DFT results

| Compound | Symmetry | Case | Functional | Result | experiment |
|---|---|---|---|---|---|
| Ti3Nb3Ga2 | Pmm2 | - | GGA-PBEsol | ρ 7.184 g/cc; average nearest-neighbor distance 2.583 angstrom; lattice parameter along the a axis 5.045 angstrom; cell length b 5.111 angstrom; c-axis lattice parameter 5.036 angstrom; ⟨d_NN⟩ (Ti site, 14-fold coordination) 2.941 angstrom | - |
| CsRbGe2Cl6 | Pm | - | GGA-PBEsol | ρ 3.021 g/cc; average nearest-neighbor distance 2.543 angstrom; lattice parameter along the a axis 5.853 angstrom; cell length b 7.034 angstrom; c-axis lattice parameter 8.025 angstrom; lattice angle β of the conventional cell 106.5 deg | - |
| TaSi3C4 | P3m1 | - | r²SCAN | ρ 5.769 g/cc; average nearest-neighbor distance 1.926 angstrom; lattice parameter along the a axis 3.138 angstrom; c-axis lattice parameter 21.14 angstrom; ⟨d_NN⟩ (Ta site, 4-fold coordination) 2.061 angstrom | - |
| Zr2N | P4_2/mnm | - | GGA-PBEsol | ρ 6.914 g/cc; average nearest-neighbor distance 2.249 angstrom; lattice parameter along the a axis 5.368 angstrom; c-axis lattice parameter 3.275 angstrom; ⟨d_NN⟩ (Zr site, 3-fold coordination) 2.251 angstrom | - |
| EuCo3Ag2 | P6/mmm | - | GGA-PBEsol | ρ 9.383 g/cc; average nearest-neighbor distance 2.624 angstrom; lattice parameter along the a axis 5.053 angstrom; c-axis lattice parameter 4.357 angstrom; ⟨d_NN⟩ (Eu site, 18-fold coordination) 3.197 angstrom | - |
| PtSiC | F-43m | - | GGA-PBEsol | ρ 9.807 g/cc; average nearest-neighbor distance 2.347 angstrom; lattice parameter along the a axis 5.421 angstrom; ⟨d_NN⟩ (Pt site, 8-fold coordination) 2.347 angstrom | - |
| SmSbTe | P4/nmm | - | GGA-PBE | ρ 7.305 g/cc; average nearest-neighbor distance 3.160 angstrom; lattice parameter along the a axis 4.389 angstrom; c-axis lattice parameter 9.436 angstrom; ⟨d_NN⟩ (Sm site, 9-fold coordination) 3.329 angstrom | - |
| Au2AgIn3Sn6 | Cm | - | GGA-PBEsol | ρ 9.006 g/cc; average nearest-neighbor distance 2.908 angstrom; lattice parameter along the a axis 18.77 angstrom; cell length b 4.218 angstrom; c-axis lattice parameter 7.475 angstrom; lattice angle β of the conventional cell 103.8 deg | - |
| Pb2TiVSe6 | Pmm2 | - | DFT-LDA | ρ 6.649 g/cc; average nearest-neighbor distance 2.461 angstrom; lattice parameter along the a axis 4.834 angstrom; cell length b 9.591 angstrom; c-axis lattice parameter 5.317 angstrom; ⟨d_NN⟩ (Se site, 2-fold coordination) 2.553 angstrom | - |
| Y5GaN6 | P-6m2 | - | r²SCAN | ρ 5.075 g/cc; average nearest-neighbor distance 2.255 angstrom; lattice parameter along the a axis 3.968 angstrom; c-axis lattice parameter 14.36 angstrom; ⟨d_NN⟩ (Y site, 4-fold coordination) 2.310 angstrom | - |
| Nb2S5 | C2/m | - | GGA-PBEsol | ρ 3.372 g/cc; average nearest-neighbor distance 2.281 angstrom; lattice parameter along the a axis 14.35 angstrom; cell length b 4.793 angstrom; c-axis lattice parameter 4.958 angstrom; lattice angle β of the conventional cell 91.05 deg | - |
| Gd3TiC | Pm-3m | - | GGA-PBE | ρ 7.034 g/cc; average nearest-neighbor distance 2.711 angstrom; lattice parameter along the a axis 5.007 angstrom; ⟨d_NN⟩ (Ti site, 12-fold coordination) 3.540 angstrom | - |
| In3GaSb4 | Pmm2 | - | GGA-PBEsol | ρ 5.654 g/cc; average nearest-neighbor distance 2.740 angstrom; lattice parameter along the a axis 4.539 angstrom; cell length b 9.100 angstrom; c-axis lattice parameter 6.409 angstrom; ⟨d_NN⟩ (Sb site, 4-fold coordination) 2.782 angstrom | - |
| Ga2NP | P-6m2 | - | PBE+D3(BJ) | ρ 3.914 g/cc; average nearest-neighbor distance 2.092 angstrom; lattice parameter along the a axis 3.624 angstrom; c-axis lattice parameter 6.878 angstrom; ⟨d_NN⟩ (Ga site, 3-fold coordination) 2.092 angstrom | - |
| WSnHfSe6 | P3m1 | - | rev-vdW-DF2 | ρ 7.408 g/cc; average nearest-neighbor distance 2.652 angstrom; lattice parameter along the a axis 3.665 angstrom; c-axis lattice parameter 18.40 angstrom; ⟨d_NN⟩ (W site, 6-fold coordination) 2.605 angstrom | - |
| YLuO3 | R-3c | - | GGA-PBE | ρ 7.384 g/cc; average nearest-neighbor distance 2.172 angstrom; lattice parameter along the a axis 5.825 angstrom; c-axis lattice parameter 14.32 angstrom; ⟨d_NN⟩ (Y site, 3-fold coordination) 2.167 angstrom | - |
| RbLiPb2Cl6 | P4/mmm | - | DFT-LDA | ρ 3.594 g/cc; average nearest-neighbor distance 2.972 angstrom; lattice parameter along the a axis 5.493 angstrom; c-axis lattice parameter 11.02 angstrom; ⟨d_NN⟩ (Rb site, 12-fold coordination) 3.913 angstrom | - |
| IrCoNi2Si8 | P4mm | - | GGA-PBE | ρ 5.963 g/cc; average nearest-neighbor distance 2.348 angstrom; lattice parameter along the a axis 3.869 angstrom; c-axis lattice parameter 11.04 angstrom; ⟨d_NN⟩ (Ir site, 8-fold coordination) 2.458 angstrom | - |
| In4PSb3 | P-4m2 | - | GGA-PBEsol | ρ 5.526 g/cc; average nearest-neighbor distance 2.733 angstrom; lattice parameter along the a axis 4.496 angstrom; c-axis lattice parameter 12.72 angstrom; ⟨d_NN⟩ (P site, 4-fold coordination) 2.623 angstrom | - |
| Sr2ZrSnO6 | P4/mmm | - | GGA-PBEsol | ρ 5.811 g/cc; average nearest-neighbor distance 2.205 angstrom; lattice parameter along the a axis 4.108 angstrom; c-axis lattice parameter 8.148 angstrom; ⟨d_NN⟩ (Sr site, 12-fold coordination) 2.897 angstrom | - |
| cubic barium fluoride | - | - | GGA-PBE | ρ 4.696 g/cc; average nearest-neighbor distance 2.720 angstrom; lattice parameter along the a axis 6.283 angstrom; ⟨d_NN⟩ (Ba site, 8-fold coordination) 2.720 angstrom | density 4.89 g/cm³ (printed as specific gravity), a = 6.2 Å (298 K) |
| Ta2NbPO10 | Amm2 | - | GGA-PBE | ρ 4.915 g/cc; average nearest-neighbor distance 1.764 angstrom; lattice parameter along the a axis 6.870 angstrom; cell length b 6.979 angstrom; c-axis lattice parameter 9.100 angstrom; ⟨d_NN⟩ (P site, 3-fold coordination) 1.554 angstrom | - |
| LaLuAl2O6 | P-3m1 | - | GGA-PBE | ρ 6.142 g/cc; average nearest-neighbor distance 1.952 angstrom; lattice parameter along the a axis 3.559 angstrom; c-axis lattice parameter 11.43 angstrom; ⟨d_NN⟩ (La site, 6-fold coordination) 2.369 angstrom | - |
| half-Heusler TiPtSn | - | ε_biax = -3% in the (001) plane | GGA-PBEsol | ρ 10.58 g/cc; average nearest-neighbor distance 2.644 angstrom; shortest Ti–X distance (X in the first shell) 2.644 angstrom; first-shell Ti bond distance (max.) 2.644 angstrom; lattice strain Δd/d_0 of the (001) planes 3.558 % | - |
| Al3GaSb4 | P-43m | - | GGA-PBEsol | ρ 4.560 g/cc; average nearest-neighbor distance 2.658 angstrom; lattice parameter along the a axis 6.147 angstrom; ⟨d_NN⟩ (Sb site, 4-fold coordination) 2.662 angstrom | - |
| In2GaAlN4 | P3m1 | ordered P3m1 structure with 10% unlike-atom pairs | GGA-PBE | ρ 5.841 g/cc; average nearest-neighbor distance 2.009 angstrom; lattice parameter along the a axis 3.372 angstrom; c-axis lattice parameter 22.07 angstrom | - |
| BaSrZr2O6 | P4/mmm | - | GGA-PBEsol | ρ 5.798 g/cc; average nearest-neighbor distance 2.244 angstrom; lattice parameter along the a axis 4.162 angstrom; c-axis lattice parameter 8.323 angstrom; ⟨d_NN⟩ (Zr site, 6-fold coordination) 2.081 angstrom | - |
| GeSi3 | P-3m1 | - | GGA-PBEsol | ρ 3.140 g/cc; average nearest-neighbor distance 2.370 angstrom; lattice parameter along the a axis 3.871 angstrom; c-axis lattice parameter 12.79 angstrom; ⟨d_NN⟩ (Ge site, 4-fold coordination) 2.394 angstrom | - |
| fluorite-type CoSi2 | Fm-3m | -1% biaxial strain in the (001) plane | GGA-PBEsol | ρ 5.136 g/cc; average nearest-neighbor distance 2.295 angstrom; shortest Si–X distance (X in the first shell) 2.295 angstrom; first-shell Si bond distance (max.) 2.295 angstrom; lattice strain Δd/d_0 of the (001) planes 1.267 % | unstrained CoSi2 (Fm-3m): density 4.9 g/cm³ (300 K) |
| ErS | F-43m | - | GGA-PBE | ρ 5.492 g/cc; average nearest-neighbor distance 2.695 angstrom; lattice parameter along the a axis 6.224 angstrom; minimum distance from Er to any other atom 2.695 angstrom | ErS (Fm-3m): density 8.38 g/cm³ |
| rutile tin dioxide | - | - | r²SCAN | ρ 6.902 g/cc; average nearest-neighbor distance 2.059 angstrom; lattice parameter along the a axis 4.760 angstrom; c-axis lattice parameter 3.201 angstrom; minimum distance from Sn to any other atom 2.059 angstrom | density 6.99 g/cm³, a = 4.72, c = 3.16 Å (rutile type) |
| Au2CdSiSe4 | I-4 | - | GGA-PBEsol | ρ 7.118 g/cc; average nearest-neighbor distance 2.426 angstrom; lattice parameter along the a axis 5.861 angstrom; c-axis lattice parameter 11.55 angstrom; ⟨d_NN⟩ (Au site, 4-fold coordination) 2.581 angstrom | - |